Simulation summary

Pt6PdSn [P4/mmm], Cd substituting for Sn, 1 in 4 by r²SCAN -> density of states within about 0.4 eV of the Fermi level 0.971 states/eV per atom
BaAg₂BiAs [P4/nmm, No. 129], Rb_{Ba}, 1 in every 8 substituted by rev-vdW-DF2 -> density of states within about 0.4 eV of the Fermi level 0.298 states/eV per atom
2H-molybdenum disulphide, Ge_{Mo}, 1 in every 8 substituted by DFT-LDA (remark: doubtful: it includes the strain energy of another functional's geometry) -> substitution energy 5.2 eV
Sr₃PtIn₃Sn₂ [P31m, No. 157], neutral V_{Sn}, 27 atoms per supercell by GGA-PBEsol -> density of states within about 0.4 eV of the Fermi level 0.437 states/eV per atom
LaScPd2Ga2 [P-3m1] by PET-MAD-S 1.6 (machine-learned potential) -> shear modulus (Hill average) 26.81 GPa, Young's modulus (Hill average) 72.48 GPa, elastic constant C11 150.4 GPa, elastic constant C12 82.34 GPa, elastic constant C13 51.80 GPa, elastic constant C33 95.06 GPa
Zn₂Ga₂Al₃ [C2/m, No. 12], (100) face, 17.1 Å thick film by HSE03 -> work function 4.2 eV
Co₃TeO₆ (tricobalt tellurate) [R3, No. 146], Li_{Co} (site 3 of 3), 1 in every 12 substituted by GGA-PBEsol (remark: not the ground state) -> lattice constant a 5.112 Å, lattice constant c 13.76 Å, mean distance from the doped site to its 6 nearest neighbours 2.162 Å, change in volume per atom -0.807 %
Ni₅Si₃ [P6₃/mcm, No. 193], Al_{Ni} (8-fold site), 1 in every 20 substituted by r²SCAN -> substitution energy 1.4 eV
Sc₇BiTe₂Se₂ [P1, No. 1], closely spaced dopants by r²SCAN (remark: doubtful: it includes the strain energy of another functional's geometry) -> interaction energy of the pair (negative for attraction) -1.172 eV
TlCrOsO₆ [P312, No. 149] by EV93 -> largest spin moment on one atom 2.112 μB
InGa₆As₅Sb₂ [Imm2, No. 44], neutral V_{Ga} (site 5 of 6), 28-site supercell, all Δμ = 0 relative to the elemental phases by HSE (remark: doubtful: it includes the strain energy of another functional's geometry) -> formation energy 2.3 eV
Sc₆TeO₁₂ [R-3, No. 148] by N12-SX -> calculated band gap 5.7 eV